Calculated properties

[r2SCAN] Cu2HgO4 (C2/m), (20-1) surface: IP = 6.24 eV
[r2SCAN] Ga2Ti7O6 (C2/m): V/N = 11.8 A^3/atom
[r2SCAN+rVV10] lead tetraborate (PbB4O7) (Pmn21): elastic shear modulus = 131 GPa, Young modulus = 311 GPa
[Boltzmann equation in r2SCAN] Cd2MgS3 (Cmc21): relative coherence contribution to the lattice thermal conductivity at 300 K (BTE, r2SCAN) = 1.26 %, ratio of maximum to minimum directional lattice thermal conductivity at 300 K from the Boltzmann transport equation with the r2SCAN functional = 1.23, smallest eigenvalue of the κL tensor at 300 K (r2SCAN-BTE) = 6.02 W/m-K, average relative linewidth ⟨Γ/ω⟩ at 300 K from the r2SCAN phonon Boltzmann equation = 1.40 %, average lattice thermal conductivity at 300 K from the Boltzmann transport equation with r2SCAN = 6.70 W/m-K, average lattice thermal conductivity at 300 K for a grain size of 20 nm (r2SCAN) = 1.44 W/m-K